| Compound | Space group | Case | Method | Remark | Result |
|---|---|---|---|---|---|
| TaNbW | Fmm2, No. 42 | - | the Boltzmann equation for a metal (on r2SCAN's electron-phonon coupling, with PBEsol's spin-orbit correction) | - | electronic mean free path ℓ at T = 300 K from r²SCAN, with any spin–orbit coupling correction included 6.0 nm; phonon-limited electrical resistivity at 300 K (r2SCAN, including any spin-orbit correction) 11.90 micro-ohm cm; r2SCAN resistivity of a square wire of width 8 nm at 300 K, including any spin-orbit correction 16.4 micro-ohm cm; electron Drude lifetime τ_D at T = 300 K from r2SCAN, with spin–orbit correction if any 7.6 fs; resistivity anisotropy ρ_max/ρ_min (r2SCAN, with any spin-orbit correction) 1.31; phonon-limited resistivity at 300 K along the most conductive direction (r2SCAN, with any spin-orbit correction) 10.05 micro-ohm cm |
| Bi4Ir6O19 | I23, No. 197 | - | r2SCAN, for the best-conducting or the mean polarisation | above a zero of ε1 at 0.11 eV that is too damped to count | lowest plasmon energy (best-conducting or mean polarization) 10.07 eV |
| TlSc4N3 | P63/mmc, No. 194 | - | the Boltzmann equation for a metal (on r2SCAN's electron-phonon coupling, with PBEsol's spin-orbit correction) | - | electronic mean free path ℓ at T = 300 K from r²SCAN, with any spin–orbit coupling correction included 15.6 nm; resistivity due to electron-phonon scattering at 300 K 14.81 micro-ohm cm; r2SCAN resistivity of a square wire of width 8 nm at 300 K, including any spin-orbit correction 21.1 micro-ohm cm; electron Drude lifetime τ_D at T = 300 K from r2SCAN, with spin–orbit correction if any 24.3 fs; resistivity anisotropy ρ_max/ρ_min (r2SCAN, with any spin-orbit correction) 24.08; phonon-limited resistivity at 300 K along the most conductive direction (r2SCAN, with any spin-orbit correction) 10.08 micro-ohm cm |
| Y2MoO6 | C2/c | - | DFT-r2SCAN | - | ε_∞ (r2SCAN) 4.37 |
| Ta5GeB2 | I4/mcm | - | r2SCAN, for the best-conducting or the mean polarisation | above a zero of ε1 at 0.64 eV that is too damped to count | lowest plasmon energy (best-conducting or mean polarization) 22.44 eV |
| PtAg | P-6m2 | - | r2SCAN+rVV10 | - | G 63 GPa; elastic modulus (E) 171 GPa |
| NaNb2O4(AsO4) | P21/c, No. 14 | - | DFT-r2SCAN | - | r2SCAN phonon thermal conductivity in the a direction at 300 K from Boltzmann transport theory 2.78 W m-1 K-1; κ_lat,b (300 K, BTE, r2SCAN) 1.19 W m-1 K-1; κ_L,c(300 K) from DFT (r2SCAN) + phonon BTE 1.65 W m-1 K-1; phonon mean free path at 50% cumulative lattice thermal conductivity at 300 K (BTE, r2SCAN) 11.9 nm; κ_L (avg., isotopically pure, 300 K, r2SCAN-BTE) 1.87 W m-1 K-1; r2SCAN BTE 4ph share of heat-carrying phonon scattering at T = 300 K 11.6 % |
| gamma-Y2Si2O7 | - | - | DFT-HSE06 | - | computed direct gap E_g^dir 6.80 eV; computed E_g (with SOC) 6.73 eV |
| Ba4Y2Fe2O11 | Pmc21, No. 26 | - | r2SCAN+U | - | formation energy -2.8 eV/atom |
| DyO(NO3) | Aem2, No. 39 | - | DFT-HSE06 | 4f levels left out | computed electronic band gap 5.0 eV |
| 2H-SnS2 | P-3m1, No. 164 | temperature: 600, bands: hse06, carriers: holes, doping: 19 | strained cells' stresses (r2SCAN+rVV10) | - | longitudinal modulus used as AMSET input 66 GPa |
| Li2LaGa4 | R-3m, No. 166 | - | r2SCAN with the coupling to phonons | - | γ (r2SCAN, with SOC correction if any) 4.41 mJ/(mol K²) |